Simulation summary

In2Ga2AlP5 in R3m, (11-20) surface, 8.0 Å film by PBE -> ionisation energy 5.39 eV
zinc-blende Si0.5Sn0.5 (110), 6.4 Å film, hydrogen-capped by PBEsol -> ionisation energy 4.68 eV
alpha-Sn in Fd-3m, (111) surface, 11.3 Å film, hydrogen-capped by r2SCAN -> ionisation energy 4.70 eV
B1 KF (001), 16.0 Å film by PBEsol -> ionisation energy 6.06 eV; vs observed: KF (Fm-3m): ionisation energy 10.44 eV (photoelectric threshold)
ordered Ge0.5Sn0.5O2 (001) in P2_1/c, 5.1 Å film by PBE+D3 -> ionisation energy 7.38 eV
MgZnO2 in Pmc21, (010) surface, 5.6 Å film by HSE06@PBE -> ionisation energy 6.74 eV
t-HfO2 (101), 11.7 Å film by PBE -> ionisation energy 6.75 eV
SnPtS2Se2 in Pm, two-dimensional (2D) nanosheet, 3 layers by PBE+D3(BJ) (remark: doubtful) -> ionisation energy 5.94 eV
LaAlTe3 in I-4m2, (100) surface, 4.4 Å film by PBEsol -> ionisation energy 4.64 eV
wurtzite GaP (10-10) in P6_3mc, 10.1 Å film by PBE+D3(BJ) -> ionisation energy 5.23 eV; vs observed: GaP (F-43m): ionisation energy 5.86 eV
LiInO2 (11-20) in R-3m, 4.8 Å film by r2SCAN -> ionisation energy 5.28 eV
ZrO2 in P42/nmc, (100) surface, 3.6 Å film by PBE -> ionisation energy 6.11 eV
alpha-NaFeO2-type SrHfN2 in R-3m, (11-20) surface, 8.2 Å film by HSE06@PBE -> ionisation energy 3.25 eV
rutile SnO2 (100) in P4_2/mnm, 7.2 Å film by HSE06@PBE -> ionisation energy 9.16 eV; vs observed: SnO2 (P42/mnm): ionisation energy 8.6 eV
Cd5SSe2Te2 (11-20) in R3m, 6.7 Å film by PBE -> ionisation energy 5.52 eV
3R-LaCuO2 (11-20), 5.7 Å film by PBEsol -> ionisation energy 3.29 eV
CdCl2-type CoCl2 in R-3m, sheet, 1 layer by r²SCAN+rVV10 -> ionisation energy 6.87 eV
WMo2S4TeSe, sheet by PBE+rVV10L (remark: doubtful) -> ionisation energy 5.26 eV
zinc-blende BP (110) in F-43m, 14.4 Å film by r2SCAN -> ionisation energy 5.70 eV
SnSi2Ge3 in I-4m2, (100) surface, 6.1 Å film, hydrogen-capped by PBE0@PBE -> ionisation energy 5.17 eV
KNaLi2Te2 (110) in Pmma, 9.3 Å film by PBE -> ionisation energy 4.33 eV
TiCoBi (110) in F-43m, 4.2 Å film by PBEsol -> ionisation energy 4.13 eV
ZrSnS4 in Imma, (110) surface, 10.3 Å film by HSE06@PBE -> ionisation energy 6.80 eV
ordered Hf0.75Ti0.25S2 in P2/m, two-dimensional (2D) nanosheet, 1 layer by PBE+D3(BJ) -> ionisation energy 6.19 eV
InGaS3 (010) in Cc, 13.3 Å film by PBE -> ionisation energy 5.95 eV
ordered In0.5Ga0.5N (100) in Pmn2_1, 10.2 Å film by PBE+D3(BJ) -> ionisation energy 5.50 eV
CuH (10-10) in P6_3mc, 12.2 Å film by HSE03 -> ionisation energy 4.98 eV
Sn2ZnO3, sheet by r2SCAN (remark: doubtful: it relaxed to a cell whose proportions differ from the given one's by over 8%) -> ionisation energy 5.48 eV
thortveitite-type Y2Si2O7 (110), 16.3 Å film by HSE06@PBE -> ionisation energy 7.64 eV
AlN, (001) surface slab, about 8 Å thick, with Sc for the outermost Al by rSCAN -> ionisation energy 2.53 eV
gamma-InSe in R3m, two-dimensional (2D) nanosheet, 3 layers by MS2 -> ionisation energy 5.66 eV
GeTe, (11-20) surface slab, about 13 Å thick, with Pb for the outermost Ge by r2SCAN -> ionisation energy 4.26 eV